Task: estimate the r²SCAN+rVV10 result for Nb$_{3}$NiF$_{18}$ (R-3) (remark: the magnetic order is undecided).
Answer: largest local moment 2.20 Bohr magnetons, magnetic polarization J 0.12 T and energy change from FM to the most stable non-FM ordering 0.0 meV per magnetic atom

Q: What does DFT-r2SCAN give for BeBaO$_{2}$ (R-3c)?
A: The modulus of rigidity (G) is 28 GPa and the modulus of elasticity is 74 GPa.

Q: What does DFT-r2SCAN give for NbTaNa$_{2}$O$_{6}$ (R3)?
A: The net magnetization is 0.00 Bohr magnetons per atom.

Task: estimate the DFT-r2SCAN result for Pd$_{2}$Ru$_{5}$ (R-3m).
Answer: volumetric mass density 12.24 g/cm^3, energy relative to competing phases 48 meV/atom, E$_{coh}$ per atom 5.62 eV per atom and DOS at E$_{F}$ 0.83 per eV per atom

Q: What does DFT-r2SCAN give for Hf2MnIr (Fm-3m)?
A: The average volume per atom is 16.5 Å³/atom.

Q: What does DFT-r2SCAN give for TaScGe$_{4}$ (Amm2)?
A: The modulus of rigidity (G) is 73 GPa and the modulus of elasticity is 181 GPa.

Task: estimate the DFT-r2SCAN result for Li2Zr7N10 (C2/m).
Answer: volumetric mass density 5.08 g/cm^3 and E$_{coh}$ per atom 6.44 eV per atom

Q: What does r²SCAN+rVV10 give for ThTe (Pm-3m)?
A: The calculated band gap is 0.00 eV.

Q: What does BEEF-vdW, on RPBE's structures give for the Sn$_{2}$Pd$_{6}$B(111) surface (Fm-3m) (slab: large)?
A: The E$_{ads}$(H) from BEEF-vdW is -0.25 eV, the E$_{ads}$(S) from BEEF-vdW is -0.89 eV and the hydrogen adsorption energy minus sulfur adsorption energy with the BEEF-vdW functional is 0.64 eV.

Q: What does DFT-r2SCAN give for Bi$_{2}$Na$_{3}$O$_{6}$ (P2/c) (element: O)?
A: The surface oxygen vacancy formation energy is -0.34 eV.

Task: estimate the DFT-r2SCAN result for Ir$_{8}$Ta$_{5}$Ti$_{3}$Li$_{3}$Si$_{8}$ (Amm2).
Answer: net magnetization 0.00 Bohr magnetons per atom

Task: estimate the DFT-r2SCAN result for the ScHBr$_{2}$(0001) surface (P6$_{3}$/mmc).
Answer: E$_{vac}$ − E$_{VBM}$ 6.60 eV